Computed values

HISS run on Al_Ga+H near the a-SiO2/a-InGaZnO4 interface (model 2), distance from interface 1 into the amorphous InGaZnO4: 2.3 Å (remark: one site in one model; not checked against measurements) finished: hydrogen binding energy (positive when bound, relative to the free atom) for E_F at the top of the valence band of amorphous InGaZnO4 = 5.93 eV, binding energy of H relative to a free H atom (positive if bound), Fermi level at midgap of amorphous InGaZnO4 = 4.15 eV, energy gain on capture of a free H atom (positive if bound), Fermi level at the a-InGaZnO4 conduction band minimum = 2.38 eV
HISS run on SiO2/Si(110) interface, Si dangling bond (backed by three Si, a centre of the Pb family) with added H near the interface, 0.8 Å on the silicon side of interface no. 2 (remark: one site in one model; a lower structure may be missing; the same calculation in HSE06 missed its lab check) finished: hydrogen binding energy (positive when bound, relative to the free atom) for a charge-conserving reaction at q = 0 = 3.42 eV, binding energy E_b with respect to a free H atom (E_F at the Si VBM, E_b > 0 if bound) = 3.18 eV, binding energy relative to an isolated H atom with the Fermi level at Si midgap (positive = bound) = 3.42 eV, H detachment energy to a free atom (electron chemical potential at the Si conduction band bottom, positive if bound) = 3.42 eV
HSE06 run on V_In–H complex near the a-Al2O3/a-In3GaZn2O8 interface, distance from interface 1 into the amorphous In3GaZn2O8: 2.3 Å (remark: one site in one model; includes a wider rearrangement of the stack; not checked against measurements) finished: hydrogen binding energy (positive when bound, relative to the free atom) for a charge-conserving reaction at q = -1 = 3.78 eV
HISS run on H-decorated Al_In defect in the near-interface region of a-Al2O3 on bixbyite In2O3(001), in bixbyite In2O3, 6.6 Å from interface 1 (remark: one site in one model; not checked against measurements) finished: hydrogen binding energy (positive when bound, relative to the free atom) for a charge-conserving reaction at q = +1 = 4.91 eV, energy released on binding a free H atom with the Fermi level in the middle of the band gap of bixbyite In2O3 = 4.12 eV, H removal energy referenced to the free atom at E_F = E_v + E_g of bixbyite In2O3 (positive if bound) = 2.35 eV